crystal & symmetry & case & theory & surface energy per unit area [J m-2] \\
\hline
Ta$_{3}$HfN$_{6}$ (20$\bar{1}$) & No. 11 & - & r2SCAN & 1.37 \\
NiNb3S6 & P6322 & (0001) surface & r2SCAN & 0.54 \\
Sr6Sb3O & Cmc21 & (221) surface & r²SCAN+rVV10 & 0.50 \\
SbTe2 & P-3m1 & (11-22) surface & r²SCAN+rVV10 & 0.25 \\
Al$_{3}$Ta$_{5}$C (21$\bar{3}$0) & No. 193 & - & r2SCAN & 2.50 \\
MoI$_{3}$ (10$\bar{1}$0) & No. 193 & - & r²SCAN+U+rVV10 & 0.12 \\
NO$_{2}$TaF$_{6}$ (011) & No. 65 & - & r²SCAN+rVV10 & 0.26 \\
Dy$_{2}$PbTe$_{4}$ (111) & No. 10 & - & r2SCAN & 0.30 \\
ZnCuAgSiTe$_{4}$ (102) & No. 82 & - & r2SCAN & 0.39 \\
Sr3Ag6Cd5 & Immm & (100) surface & r2SCAN & 0.73 \\
Cs$_{4}$P$_{2}$Se$_{9}$ (110) & No. 15 & - & r²SCAN+rVV10 & 0.27 \\
In$_{6}$Cu$_{6}$Ca (001) & No. 71 & - & r2SCAN & 0.91 \\
Sr$_{2}$K$_{3}$SbO$_{6}$ (10$\bar{1}$) & No. 12 & - & r2SCAN & 0.52 \\
Ga$_{8}$Ag$_{3}$Na$_{3}$ (130) & No. 71 & - & r2SCAN & 0.70 \\
Hf$_{6}$N$_{5}$ (11$\bar{1}$) & No. 12 & - & PBEsol & 2.41 \\
B2 RuZr (110) & - & - & r2SCAN & 2.27 \\